First-principles data

formula, symmetry, method, result
cubic FeMnAcSrO6, F-43m, r2SCAN+U, energy relative to competing phases -26 meV atom⁻¹
orthorhombic Mn2NaO4, Cmcm, r2SCAN+U, heat of formation -1.91 eV per atom